Computed values

- orthorhombic La-Cu-Ag compound La4Cu3Ag (#25): r2SCAN volume 25.9 Å³/atom